DFT results

Si(100)-(2×1) fully covered by NH2–Si–Si–H dimers, all oriented the same way within the row, etch step (*Si)2(*SiH)Si(NH2) + H2O(g) + H2O(g) → (*Si)(*SiH)Si(NH2)(OH) + *SiH + H2O(g) (H2O breaking the Si-Si back bond, with a second H2O as the proton's relay), 1.18 nm² cell; r2SCAN+rVV10; newly formed Si–O bond distance in the product state: 1.64 angstrom; newly formed Si–H bond distance in the product state: 1.49 angstrom
RhCl(PF3)2* → Rh(PF3)2* + Cl* on Rh(111) with 6.4 × 10¹⁴ Cl atoms/cm² present beforehand, 1.57 nm² cell; RPBE//rev-vdW-DF2; transition-state energy relative to that on the clean surface, both referenced to the gas phase: 2.19 eV
unsaturated bond on a Ga atom bonded to three N atoms, close to the interface of Al2O3 on Al0.25Ga0.75N(0001), 0.9 Å into the Al0.25Ga0.75N from interface 1, the Ga face, (0001), of Al0.25Ga0.75N against Al2O3, total charge 0, reaction: Ga• + HCl → Ga-Cl + H; r2SCAN+rVV10 (remark: one path at one site in one model; the released atom ends up bonded, not free; not checked against measurements); forward energy barrier: 0.05 eV; back-reaction barrier, E_b,rev: 0.61 eV; E_FS − E_IS: -0.56 eV
amorphous indium gallium zinc oxide with an atomic ratio of In:Ga:Zn = 4:1:1, In atom (with a share of the trapped electrons; neighbours O at 2.07, 2.21, 2.24 and 2.33 Å; nearest metal In at 2.84 Å; 2.47 Å from the defect) at interstitial H (charge -1; as a hydroxyl; nearest metals In at 2.4 Å, In at 2.5 Å, In at 2.8 Å, In at 2.9 Å and In at 2.9 Å); HSE06 on r2SCAN geometries (remark: such values missed their lab check, which had only other elements; a learned potential made the glass; it may ionize in a larger cell; metals trap two of the electrons, and in HSE06 such forms are almost never as stable as charge +1; includes a lasting rearrangement of the glass); nuclear quadrupole interaction constant C_Q(¹¹⁵In): -153 MHz; quadrupolar asymmetry parameter η_Q: 0.78
reaction Ru(cymene)(tmm)* → Ru(CH2C(CH)CH2)(cymene)* + H* on Ru(0001) precovered with 5.0 H per nm², 1.59 nm² cell, cymene: p-cymene, tmm: trimethylenemethane; optB88-vdW//rev-vdW-DF2 (remark: the same calculation in rev-vdW-DF2 missed its lab check on clean surfaces' barriers; the search may have missed a lower arrangement of the layer; the clean surface's value is doubtful); transition-state energy relative to that on the clean surface, both referenced to the gas phase: 0.20 eV
perovskite-phase BaTiO3 with Sn occupying 4 of the Ti sites in 8 formula units, one quasi-random cell, stress-free, space group Cc, pseudocubic axes a ≤ b ≤ c; PBEsol on r2SCAN+rVV10 geometries (remark: this method missed its lab check); a-axis high-frequency permittivity ε_∞: 5.22; ε_∞ (E ∥ b): 5.19; clamped-ion dielectric constant in the c direction: 5.19
clean Si(001)-2x1, one Sn in the nearest non-bonded like site of the top layer, reaction PH3(g) → PH2* + H* (dissociative adsorption) at the two atoms of one dimer (bare Si and bare Si), 2.36 nm² cell; RPBE//r2SCAN+rVV10 (remark: r2SCAN+rVV10 missed its lab check on barriers); ΔE_TS with reactants at infinite separation as reference: 0.03 eV; reverse barrier height E_b,rev: 1.71 eV
Hf0.5Zr0.5O2:Al,Ga (P21/c monoclinic), Al on 6.25% and Ga on 6.25% of cation sites, compensating vacancies on 3.12% of O sites, stress-free, one quasi-random Hf14Zr14Al2Ga2O62 cell; HSE06 on r2SCAN+rVV10 geometries (remark: not checked against measurements); theoretical band-gap energy (counting any defect levels): 5.3 eV